formula	symmetry	case	functional	remark	interaction energy of the pair (negative for attraction) [eV]
LiW15	Cmmm	middle pair	r2SCAN+SOC	doubtful: it includes the strain energy of another functional's geometry	0.309